NaLaHf2O6 in I-42m
functional: LDA
remark: doubtful: it includes the strain energy of another functional's geometry
energy of formation: -3.55 eV per atom

MgZnSc4S8 in F-43m
functional: r²SCAN
energy of formation: -1.96 eV per atom

WTiTe2Se2, 2D form
functional: PBE
energy of formation: -0.47 eV per atom

HfTiZr2O8 in P-1
functional: r²SCAN
remark: doubtful: it includes the strain energy of another functional's geometry
energy of formation: -3.66 eV per atom

SrZnNF in P4/nmm
functional: AM05
energy of formation: -1.73 eV per atom

YIn3N4 in Cmmm
functional: PBE
energy of formation: -0.17 eV per atom

CdIn2S4 in I-4
functional: r²SCAN
energy of formation: -0.77 eV per atom

Na2BiSbO6 in R3
functional: AM05
remark: doubtful: it includes the strain energy of another functional's geometry
energy of formation: -1.35 eV per atom

BaSrMnSnO6 in P3m1
functional: r²SCAN
remark: doubtful: it includes the strain energy of another functional's geometry
energy of formation: -2.40 eV per atom

Sn2SiGeO8 in P1
functional: r2SCAN+rVV10
remark: doubtful: it includes the strain energy of another functional's geometry
energy of formation: -1.92 eV per atom

HfZrSe2Te2 in Pm
functional: PET-MAD-S 1.6 (machine-learned potential)
remark: doubtful: it includes the strain energy of another functional's geometry
energy of formation: -1.28 eV per atom

Ni3RhCu2Al2 in Fmm2
functional: RPBE
remark: doubtful: it includes the strain energy of another functional's geometry
energy of formation: -0.22 eV per atom

TaVP2 in Imm2
functional: vdW-DF
remark: doubtful: it includes the strain energy of another functional's geometry
energy of formation: -0.75 eV per atom

ZrP2 in Pnma
functional: MACE-MPA-0 (machine-learned potential)
energy of formation: -0.94 eV per atom

WHfTi2O8 in P2
functional: revPBE
remark: doubtful: it includes the strain energy of another functional's geometry
energy of formation: -2.65 eV per atom

Hf3VO8 in Cm
functional: PBE
energy of formation: -3.22 eV per atom